Computed values

r2SCAN gives GaV4Te4Se4 (space group F-43m) a field gradient's asymmetry (Te) of 0.00, a field gradient Vzz (Se) of -9.05 ×10²¹ V/m² and a field gradient's asymmetry (Se) of 0.00.
r2SCAN predicts that DyNiP (space group P63/mmc, hexagonal) has a volume of 16.7 Å³ per atom.
r2SCAN gives FeCoNiIr (space group Pmmm, orthorhombic) a states at the Fermi level per eV per atom of its element (Fe 3d) of 0.48, a states at the Fermi level per eV per atom of its element (Co 3d) of 0.85, a states at the Fermi level per eV per atom of its element (Ni 3d) of 0.72 and a states at the Fermi level per eV per atom of its element (Ir 5d) of 0.80.
HSE06 predicts that Ra2UF8 (space group C2/m) has a sizes of the largest moments within atomic spheres (U) of 1.67 μB.
r2SCAN gives the 119Sn Mössbauer spectrum of Mg7Sn5 (space group C2/m) a mean isomer shift against CaSnO3 or SnO2 of 2.11 mm/s.
HSE06 predicts that MnV3O8 (space group C2, monoclinic) has a theoretical least direct gap of 2.27 eV.
r2SCAN predicts that Sc2Ni3Pt3 (space group Pmmm, orthorhombic) has a net magnetic moment of 0.16 μB per atom.
r2SCAN+rVV10 gives InZr4S8 (space group R-3m, rhombohedral) a volume of 24.9 Å³ per atom.
r2SCAN gives Gd4ON3 (space group Cmmm) a nearest neighbours (Gd–N) of 2.45 Å and a nearest neighbours (Gd–O) of 2.49 Å.
r2SCAN+rVV10 gives KLiAg2Cl6 (space group P1, triclinic) a nearest neighbours (Ag–Cl) of 2.41 Å, a nearest neighbours (Li–Cl) of 2.47 Å and a nearest neighbours (K–Cl) of 3.01 Å.
r2SCAN predicts that Sr2Pd3Sn5 (space group Ibam, orthorhombic) has an electrons per atom (filled shells, Pd 4d) of 9.4, a band centre from the Fermi level (filled shells, Pd 4d) of -3.37 eV, an electrons per atom (filled shells, Sn 5s) of 1.5, a band centre from the Fermi level (filled shells, Sn 5s) of -7.42 eV, an electrons per atom (filled shells, Sn 5p) of 2.9 and a band centre from the Fermi level (filled shells, Sn 5p) of -2.85 eV.
r2SCAN predicts that SrRh3Zn2 (space group P6/mmm) has an elastic constant (C11) of 182 GPa, an elastic constant (C12) of 94.2 GPa, an elastic constant (C13) of 90.8 GPa, an elastic constant (C33) of 238 GPa and an elastic constant (C44) of 59.5 GPa.
r2SCAN gives Sc6Co5Al7 (space group P63/mcm) a magnetisation of 0.030 T and a spin polarisation at Fermi level of -9 %.
r2SCAN+U gives CaLaFeWO6 (space group P1, triclinic) a bulk modulus of 152 GPa.
r2SCAN gives Y2PdAgGa4 (space group Amm2, orthorhombic) a plasma frequency of 3.38 eV, a rms Fermi velocity of 5.74 ×10⁵ m/s, a resistivity times mean free path of 26.8 ×10⁻¹⁶ Ω m², a lowest plasma frequency of 2.85 eV, a highest plasma frequency of 3.64 eV and a resistivity times mean free path along best axis of 23.5 ×10⁻¹⁶ Ω m².
r2SCAN+rVV10 predicts that K6OSe2 (space group P-3m1, trigonal) has a gap slope with pressure of 121 meV/GPa, a theoretical gap slope with log volume of -2.71 eV, a theoretical least direct gap slope with log volume of -2.71 eV and a hydrostatic bulk modulus of 22.3 GPa.
r2SCAN predicts that CaHfRh2 (space group P4/mmm, tetragonal) has a resistivity times mean free path along worst axis of 21.6 ×10⁻¹⁶ Ω m².
r2SCAN gives Sr3AgSbO6 (space group R-3c, rhombohedral) a shear modulus of 49.8 GPa, a Young's modulus of 129 GPa, a Poisson ratio of 0.29, a density of 5.98 g/cm³, a hydrostatic bulk modulus of 102 GPa and a universal anisotropy index of 0.29.
r2SCAN+rVV10 gives C18H20N4 (space group P-1, triclinic) an energy above hull of 184 meV/atom, a cohesive energy of 4.89 eV/atom and a density of 1.32 g/cm³.
r2SCAN+U shifted to the HSE06 gap gives BaMn(CO3)2 (barium manganese carbonate) (space group R-3, rhombohedral) a refractive index at long wavelengths of 1.69, an electronic permittivity of 2.87, a refractive index at 589 nm of 1.71, a birefringence at long wavelengths of 0.175, a birefringence at 589 nm of 0.187 and a Abbe number of 51.
r2SCAN+U gives Sr4Ti3VO12 (space group I4/mmm, tetragonal) a mean spins with what they induce (V) of 1 μB.
r2SCAN + SOC predicts that TlSbSe2 (space group P21/m, monoclinic) has a r2SCAN gap with the coupling of 0.73 eV. Experiment gives TlSbSe2 (monoclinic, P21) a band gap of 0.82 eV (single crystal).
r2SCAN predicts that ScMgInGa (space group Pmmm, orthorhombic) has an interband ε2 (3 eV) of 12 and an interband ε2 (5 eV) of 8.9.
HSE06 gives CeTaV2O6 (space group R3) a theoretical least direct gap of 2.84 eV.
r2SCAN predicts that Sc6GeP2S3 (space group C2/m, monoclinic) has a bulk modulus of 97 GPa.
r2SCAN predicts that langasite-type catangasite has a field gradient Vzz (Ca) of -1.86 ×10²¹ V/m², a field gradient's asymmetry (Ca) of 0.52, a quadrupole coupling size (Ca) of 1.84 MHz, a highest NQR line (Ca) of 0.383 MHz, a field gradient Vzz (Ga) of -5.02 ×10²¹ V/m² and a field gradient's asymmetry (Ga) of 0.12.
r2SCAN predicts that Mg2WO5 (space group Cmcm, orthorhombic) has a mean Bader basin volume (Mg) of 4.8 Å³, a mean Bader basin volume (W) of 8.7 Å³ and a mean Bader basin volume (O) of 15.5 Å³.
r2SCAN predicts that SrIr (space group Cmcm, orthorhombic) has a wavelength (dip in reflectance) of 650 nm and a reflectance (dip in reflectance) of 34 %.
r2SCAN gives TiCrMn (space group Imma, orthorhombic) an elastic constant (C44) of 91.4 GPa, an elastic constant (C55) of 63.7 GPa and an elastic constant (C66) of 76.6 GPa.
r2SCAN gives Y3MgRhIr2Zn2 (space group Amm2, orthorhombic) a field gradient Vzz (Mg) of -0.90 ×10²¹ V/m², a field gradient's asymmetry (Mg) of 0.13, a quadrupole coupling size (Mg) of 4.33 MHz, a highest NQR line (Mg) of 1.29 MHz, a field gradient Vzz (Rh) of 6.10 ×10²¹ V/m² and a field gradient's asymmetry (Rh) of 0.32.
r2SCAN+rVV10 gives C15H17NO4 (space group P-1, triclinic) a mean Bader charge (C) of 0.18 e, a mean Bader charge (H) of 0.20 e, a mean Bader charge (O) of -1.26 e and a mean Bader charge (N) of -1.16 e.
HSE06 gives NaSc(SO4)2 (space group C2/m, monoclinic) a theoretical band gap of 6.18 eV.